First-principles data

harmonic transition-state theory on r2SCAN+rVV10//rev-vdW-DF2 predicts that the ε-TaN(101̄1) surface reaction Ta(CH₃O)₂(ad) + H(ad) → Ta(CH₃O)(ad) + CH₃OH(ad) (N termination) (remark: the same calculation in rev-vdW-DF2 missed its lab check on barriers; the saddle is only one stage's, and another may be higher; DFT didn't follow the whole path) has a 200 °C forward rate constant per site at unit coverages, log10(k/s⁻¹) of -19.2, a 300 °C forward rate constant per site at unit coverages, log10(k/s⁻¹) of -13.3, a 400 °C forward rate constant per site at unit coverages, log10(k/s⁻¹) of -9.2 and a log10 of the backward rate constant in site⁻¹ s⁻¹ at 300 °C and unit coverages of 3.2.
r²SCAN predicts that Sb-doped wurtzite AlN with Sb on 16.7% of cation sites (stress-free, one quasi-random Al40Sb8N48 cell) (remark: the same calculation in HSE06 missed its lab check) has a computed E_g (counting any defect levels) of 0.72 eV.